DFT results

Task: estimate the r2SCAN result for the (0001) surface of Sr2In7 [P-3m1].
Answer: E_vac − E_F 3.21 eV

Q: What does r2SCAN give for LaMnSi [P4/nmm] (NSP calculation)?
A: The calculated energy gap is 0.00 eV.

Q: What does r2SCAN give for Zr4CuGa [I422]?
A: The crystallographic density D_x is 7.03 g/cc, the decomposition energy ΔE_d (compound minus competing phases) is 18 meV atom⁻¹, the cohesion energy is 5.23 eV per atom and the total DOS at the Fermi energy is 0.86 per eV per atom.

Task: estimate the r2SCAN+U result for the (010) surface of In3CrF6 [Pnnm].
Answer: γ_surf 0.18 J/m^2

Q: What does r2SCAN give for LaNiO2(O2) [P21/c]?
A: The crystallographic density D_x is 6.06 g/cc, the decomposition energy ΔE_d (compound minus competing phases) is 136 meV atom⁻¹ and the cohesion energy is 5.27 eV per atom.

Task: estimate the PBEsol result for Cr3P [I-4].
Answer: total magnetic moment per atom 0.00 μB per atom

Task: estimate the r2SCANh result for InAsTe3 [P21/m].
Answer: calculated direct band gap 0.56 eV, crystallographic density D_x 6.12 g/cc and decomposition energy ΔE_d (compound minus competing phases) 51 meV atom⁻¹

Q: What does HSE06 give for Ho2GeCl2 [P-3m1] (remark: 4f levels left out)?
A: The calculated direct band gap is 0.91 eV.

Task: estimate the DD-RSH-CAM with spin-orbit coupling result for Tl2HgSiTe4 [I-42m].
Answer: calculated energy gap 0.74 eV

Q: What does r2SCAN give for the (121) surface of Sm2Pt3Ge5 [Ibam]?
A: The E_vac − E_F is 3.43 eV.

Task: estimate the r2SCAN result for KMo3Se3 [P63/m].
Answer: crystallographic density D_x 5.71 g/cc, decomposition energy ΔE_d (compound minus competing phases) -113 meV atom⁻¹ and cohesion energy 4.46 eV per atom

Q: What does r2SCAN give for half-Heusler ZrPdSn?
A: The largest e_33 over all crystal orientations is 0.12 C/m², the highest longitudinal piezoelectric charge constant is 0.9 pC/N, the maximum piezoelectric voltage constant g_33 is 4.6 mV m/N, the maximum shear piezoelectric coefficient is 1.6 pC/N, the d_h is 0.0 pC/N and the maximum electromechanical coupling coefficient k_t² is 0.0 %.